Simulation summary

Formula & Symmetry & Theory & Result \\
\hline
AuZnGa & F-43m & r2SCAN & formation energy from the elements -0.2 eV atom⁻¹ \\
MnZrF6 & C2/m & r²SCAN+U+rVV10 & effective hole mass mh parallel to [101̄] 0.91 m0; effective hole mass mh parallel to [101] 3.8 m0 \\
YZn₄Ga₃ & P4/mmm & r2SCAN & lightness in the CIE L*a*b* color space 79; a* (CIELAB colour) -3; CIELAB yellow-blue coordinate b* -2; CIELAB chroma C* 4 \\
SrCrN₂ & P2₁/c & r2SCAN & modulus of rigidity 27.9 GPa; Young's modulus (Y) 76.0 GPa; Poisson's ratio 0.36; ρ 4.69 g/cm³; B 91.9 GPa; universal elastic anisotropy index 1.1 \\